crystal  system  method  remark  result
polar orthorhombic (Pca21) ZrO2 with In on 3.12% of the cation sites and Ta on 3.12% of the cation sites  stress-free, one quasi-random Zr30InTaO64 cell  r2SCAN+rVV10  -  mean Bader charge of In 2.04 e; mean Bader charge of Zr 2.69 e; mean Bader charge of Ta 3.04 e; mean Bader charge of O -1.34 e
a-In-Zn-O with an In:Zn atomic ratio of 2:1  -  r2SCAN  a learned potential made the glass  mean Bader charge of In 1.92 e; mean Bader charge of Zn 1.29 e; mean Bader charge of O -1.28 e
a-In-Ga-Zn-O with an In:Ga:Zn atomic ratio of 1:1:4  -  r2SCAN  a learned potential made the glass  mean Bader charge of In 1.92 e; mean Bader charge of Ga 1.92 e; mean Bader charge of Zn 1.30 e; mean Bader charge of O -1.29 e
P42/nmc-phase Hf₀.₅Zr₀.₅O₂ whose cation sites are 12.5% In and whose O sites are 3.12% vacant, the vacancies compensating the dopant  zero external stress, random alloy modelled by one Hf₁₄Zr₁₄In₄O₆₂ SQS  r2SCAN+rVV10  -  mean Bader charge of In 2.00 e; mean Bader charge of Hf 2.73 e; mean Bader charge of Zr 2.69 e; mean Bader charge of O -1.35 e